Computed values

compound; symmetry; case; theory; remark; result
B1 C4 Cu1 N4; P4̄3m; Ir_Cu center, 1 in 4; DFT (r2SCAN); -; ΔE_sub 1.8 eV
Cr1 Mo7 N8; P3m1; F_N center (site 4 of 4), 12.5% F; DFT (r2SCAN); -; density of states within about 0.4 eV of the Fermi energy 0.428 states/eV per atom
Ti2AlN; R3m; neutral Al interstitial, 28-atom cell, from the pure elements; DFT-PBEsol; doubtful: the cell, or its vacuum, may be too small for this result; formation energy 1.8 eV
Nb2 V1 W1; P4/mmm; Zr_V center, 1 in 8; DFT (r2SCAN); "not the ground state; doubtful"; ΔE_sub 0.5 eV
Pd5 S1 Sc1; P4/mmm; neutral V_S center, 28-atom cell, from the pure elements; DFT-PBEsol; -; formation energy 1.6 eV
Fe1 Mn1 Sn1 Ta1; F4̄3m; (1 1 0) surface, 12.9 Å film; MS1; -; net magnetic moment μ 1.1 μ_B/atom
Al2 N4 Sn1 Zn1; Pm; neutral V_Al center (site 2 of 2), 32-atom cell; hybrid DFT (HSE06); -; "calculated largest gap near EF 0.955 eV; calculated HOMO-LUMO gap 0.137 eV; total spin magnetic moment of the cell 3 μ_B; highest spin magnetic moment among all atomic sites 0.682 μ_B"
Cr2 Hf2 N5 Zr1; R3̄m; neutral Hf_Zr center, 40-atom cell, from the pure elements; r2SCAN+rVV10; doubtful: it includes the strain energy of another functional's geometry; formation energy 0.2 eV